First-principles data

Ti3MoPt in Cmcm, (0 0 1) face, thickness t = 6.6 Å | EAM (force field) | surface formation energy 1.6 J/m2
LiAgC2 in P-6m2, (11-20) face, thickness t = 7.5 Å | HSE | surface formation energy 0.2 J/m2
ordered ZnSe0.2Te0.8 in Cm, (0 1 0) face, thickness t = 8.5 Å | GGA-PBEsol | surface formation energy 0.3 J/m2
Mg7In2 in P-31m, (11-20) face, thickness t = 8.3 Å | r²SCAN (remark: doubtful: the cells may differ in a second way, such as a distortion that only some of them made, so their differences needn't come from the stated change) | surface formation energy 0.6 J/m2
Sc5PtNi4 in P4/mmm, (1 1 0) face, thickness t = 8.9 Å | GGA-PBEsol | surface formation energy 1.4 J/m2
PbSn2Te3 in Immm, (100) surface, 4.5 Å film | PET-MAD-S 1.6 (machine-learned potential) | surface formation energy 0.2 J/m2
HfTe2Cl2 in C2/m, (1 1 0) face, thickness t = 10.7 Å | r²SCAN (remark: doubtful: it includes the strain energy of another functional's geometry) | surface formation energy 0.0 J/m2
MgTiIrPt in I-4m2, (1 0 0) face, thickness t = 10.3 Å | r²SCAN+SOC (remark: doubtful: it includes the strain energy of another functional's geometry) | surface formation energy 2.1 J/m2
AuAg2In in I-4m2, (100) surface, 8.3 Å film | r²SCAN+rVV10+SOC (remark: doubtful: it includes the strain energy of another functional's geometry) | surface formation energy 1.2 J/m2
HfZrAsP in P-6m2, (11-20) surface, 3.7 Å film | r²SCAN | surface formation energy 1.3 J/m2
MoPt6Ni5 in Immm, (001) surface, 11.4 Å film | PET-OMat-S (machine-learned potential) | surface formation energy 2.0 J/m2
CaIrGa4 in Pmma, (0 0 1) face, thickness t = 13.8 Å | HSE (remark: doubtful: it includes the strain energy of another functional's geometry) | surface formation energy 1.1 J/m2
VPd2NiGe2 in P21/m, (1 0 0) face, thickness t = 12.4 Å | DFT-LDA (remark: doubtful: it includes the strain energy of another functional's geometry) | surface formation energy 1.3 J/m2
Ti3Cu4Ge2 in P-62m, (10-10) surface, 15.9 Å film | HISS (remark: doubtful: it includes the strain energy of another functional's geometry) | surface formation energy 2.1 J/m2
RbKPtTe2 in Imm2, (1 0 0) face, thickness t = 8.0 Å | vdW-DF2 (remark: doubtful: it includes the strain energy of another functional's geometry) | surface formation energy 0.6 J/m2
CaAuSb in P63mc, (11-20) surface, 4.6 Å film | AM05 | surface formation energy 0.9 J/m2